First-principles data

At the DD-PBE0 on HSE06 geometries level, a sulfur-for-nitrogen substitution adjacent to an oxygen-for-nitrogen substitution in wurtzite AlN (charge +1, spin 1/2, about C1 symmetry, nucleus: Al with 3 N at 1.88 to 1.91 Å and 1 O at 2.04 Å, 2.69 Å from the atom with the most spin) (remark: this charge is never the stable one; the isotropic part lacks core polarization) shows a ²⁷Al Fermi contact coupling A_iso of 116 MHz and a ²⁷Al anisotropic hyperfine constant b (A∥ = a + 2b) of 16.3 MHz.